Computed values

r2SCAN on HSE06 geometries predicts that the Si(Al)-V(Al) complex in wurtzite AlN in P6_3mc (charge 0, spin 1, about C1 symmetry, nucleus: Al with 4 N at 1.87 to 1.89 Å, 3.79 Å from the atom with the most spin, mean of 2 alike) has a quadrupole coupling constant C_Q(²⁷Al) of 2.92 MHz and a N↑ − N↓ in the atom's Voronoi cell of -0.002 electrons.

HSE06 hybrid DFT gives C on Al's site next to Si on Al's site in α-Al2O3 in R-3c (charge +1, spin 1/2, about C3 symmetry, nucleus: Al with 6 O at 1.88 to 1.96 Å, 2.76 Å from the atom with the most spin) a quadrupole coupling constant C_Q(²⁷Al) of 1.80 MHz, a quadrupole asymmetry parameter of 0.00, a N↑ − N↓ in the atom's Voronoi cell of 0.011 electrons, an atomic s spin population ρ_s (PAW sphere) of -0.001 electrons and a d contribution to the site's PAW-sphere spin magnetisation of 0.002 electrons.